{"compound": "4H-SiC", "system": "B on the Si site (BSi), 4H host, defect with charge -1 and trigonal C3v symmetry", "method": "RPBE at r²SCAN's lattice", "average B–C bond length over 4 bonds to the defect B [angstrom]": 1.759}